Simulation summary

According to r2SCAN, Al-site Tc in wurtzite AlN in P6₃mc (charge 0, atom: Al with 4 N at 1.89 to 1.95 Å, 4.6 Å from the defect) has a ground-state partial charge on aluminum from Bader analysis of 2.40 e and a shift in the QTAIM atomic charge of Al from its value in the defect-free crystal of 0.00 e.
At the r2SCAN level, an excess Al atom in non-crystalline Ta₃₉Al₁₄N₄₇ (relaxed from the largest voids, mean over sites) (remark: a learned potential made the glass) shows a net Bader charge on Al in the relaxed resting position of 2.45 e, a volume of the Bader basin of Al at its resting site of 3.8 Å^3, a local moment on the Al atom at its resting site of 0.0 μB and an equilibrium distance between Al and the closest atom of 1.88 Å.